Simulation summary

According to rev-vdW-DF2, atomic H on the Si-terminated tetragonal MoSi2(112) surface (1.2 H atoms/nm², most stable site) has a largest displacement of a host atom of 0.15 Å and a strain energy of the host lattice of 0.07 eV.